Relaxed structures from a DFT study of the aqueous cleavage of the Si-O bond of SiH(CH3)2-OSiH3 (a cluster model of a silylated oxide or low-k film) by HF2⁻; 3 further explicit waters

They can include metastable forms and fragments. Learned potentials proposed many of the starting structures.

The reactants' complex (2 C, 2 F, 17 H, 4 O and 2 Si atoms, charge -1, singlet), relaxed in B3LYP-D4 in a continuum of water:
27
pbc="F F F"
C 1.876 1.727 0.149
Si 1.539 0.243 1.217
C 0.256 0.562 2.518
O 0.99 -1.018 0.257
Si 1.604 -1.966 -0.95
F -3.128 0.565 0.968
F -2.159 2.126 -0.388
O -1.919 -1.587 -2.241
O -1.778 -1.726 0.577
O -0.853 1.004 -2.412
H 2.321 2.537 0.752
H 2.577 1.481 -0.665
H 0.942 2.105 -0.298
H 2.81 -0.225 1.839
H 0.048 -0.347 3.105
H 0.611 1.345 3.208
H -0.685 0.906 2.062
H 1.548 -1.249 -2.246
H 3.017 -2.305 -0.645
H 0.793 -3.2 -1.02
H -2.649 1.346 0.3
H -1.922 -1.721 -1.267
H -1.524 -0.693 -2.347
H -0.836 -1.468 0.591
H -2.269 -0.894 0.771
H 0.089 1.005 -2.186
H -1.3 1.447 -1.648

The products' complex (2 C, 2 F, 17 H, 4 O and 2 Si atoms, charge -1, singlet), relaxed in B3LYP-D4 in a continuum of water:
27
pbc="F F F"
C -2.613 -0.979 -1.062
Si -1.258 -0.241 -2.083
C 0.447 -0.548 -1.432
O -0.908 -0.907 2.311
Si -0.125 -2.308 1.965
F -1.488 1.399 -2.079
F 0.203 1.296 1.87
O 2.711 0.747 1.455
O -0.088 2.983 -0.094
O 2.616 2.521 -0.743
H -3.604 -0.702 -1.456
H -2.53 -2.078 -1.076
H -2.539 -0.645 -0.015
H -1.378 -0.617 -3.513
H 0.541 -0.174 -0.401
H 1.207 -0.048 -2.053
H 0.656 -1.63 -1.431
H 1.338 -2.084 1.816
H -0.361 -3.268 3.074
H -0.632 -2.924 0.712
H -0.465 -0.015 2.111
H 2.744 -0.196 1.235
H 1.748 0.928 1.648
H -0.626 2.54 -0.772
H -0.035 2.331 0.659
H 1.669 2.756 -0.615
H 2.772 1.861 -0.032

An intermediate (2 C, 2 F, 17 H, 4 O and 2 Si atoms, charge -1, singlet), relaxed in B3LYP-D4 in a continuum of water:
27
pbc="F F F"
C 0.318 -0.059 -1.699
Si -0.338 1.109 -0.385
C -0.089 0.735 1.437
O -2.029 0.049 -0.334
Si -3.505 0.685 -0.683
F -1.792 -2.203 0.286
F 1.057 2.229 -0.495
O 2.764 -1.366 1.158
O 3.41 1.01 -0.09
O 0.762 -3.185 0.401
H -0.23 0.105 -2.643
H 1.39 0.091 -1.898
H 0.158 -1.108 -1.409
H -1.226 2.237 -0.783
H -0.87 1.24 2.028
H 0.892 1.07 1.805
H -0.184 -0.345 1.629
H -4.522 -0.389 -0.548
H -3.55 1.217 -2.069
H -3.851 1.792 0.247
H -1.912 -1.131 -0.01
H 2.97 -0.508 0.711
H 2.577 -1.122 2.077
H 3.947 1.555 0.505
H 2.581 1.524 -0.232
H -0.123 -2.764 0.368
H 1.394 -2.469 0.627
